At the r2SCAN meta-GGA level, Sc<sub>4</sub>SnO in C2/c, no. 15 shows a density of 4.49 g/cm³, an energy above competing phases of 111 meV/atom, a cohesive energy of 5.00 eV/atom and a states at Fermi level of 0.38 per eV per atom.
According to r2SCAN meta-GGA, Ti10O19 in C2/m has a density of 3.98 g/cm³, an energy above competing phases of 37 meV/atom, a cohesive energy of 6.74 eV/atom and a states at Fermi level of 0.20 per eV per atom. When Ti10O19 (phase not stated) is measured, the cohesive energy is 6.5508 eV per atom (0 K).
According to r2SCAN meta-GGA, BiRh2Te3 in Pm has a density of 9.07 g/cm³, an energy above competing phases of 11 meV/atom, a cohesive energy of 3.76 eV/atom and a states at Fermi level of 0.47 per eV per atom.
At the r2SCAN meta-GGA level, B19 MoIr in Pmma, no. 51 shows a density of 16.24 g/cm³, an energy above competing phases of -70 meV/atom, a cohesive energy of 6.70 eV/atom and a states at Fermi level of 0.65 per eV per atom.
At the r2SCAN meta-GGA level, silicon diphosphate in P6<sub>3</sub>/m, no. 176 shows a density of 2.90 g/cm³, an energy above competing phases of 6 meV/atom and a cohesive energy of 5.61 eV/atom. When SiP2O7 (AIII, monoclinic, P21/c) is measured, the density is 3.046 g/cm³ (single crystal, X-ray density, X-ray diffraction).
According to r²SCAN+rVV10, K<sub>3</sub>NaZn<sub>12</sub>O<sub>14</sub> in Pm, no. 6 has a density of 4.96 g/cm³, an energy above competing phases of 20 meV/atom and a cohesive energy of 3.75 eV/atom.
According to r²SCAN+rVV10, Sr<sub>2</sub>SiS<sub>4</sub> in P2<sub>1</sub>/m, no. 11 has a density of 3.26 g/cm³ and a cohesive energy of 4.84 eV/atom. In experiments on it, the density is 3.18 g/cm³ (monoclinic, direct density measurement).
According to r2SCAN meta-GGA, Ta<sub>6</sub>B<sub>4</sub>C<sub>5</sub> in C2/m, no. 12 (ISPIN = 1) has a density of 12.80 g/cm³, a cohesive energy of 7.91 eV/atom and a states at Fermi level of 0.196 per eV per atom.